- Ga-substituted diamond (Fd-3m, Ga/(Ga+C) = 3.12%, Ga content 5.5×10²¹ cm⁻³), periodically repeated neutral dopants, lattice constants fixed at the undoped r2SCAN values, no SOC: HSE06 on r2SCAN geometries (remark: not checked against measurements; its carriers are neither clearly free nor bound; the valence band edge is ill-defined) mean energy of the Ga p level in the valence band (above the valence band edge) -0.23 eV, bottom of the Ga p level in the valence band (above the valence band edge) -0.55 eV, top of the Ga p level in the valence band (above the valence band edge) -0.03 eV, filling of the Ga p level in the valence band 100 %, share on Ga of the Ga p level in the valence band 26 %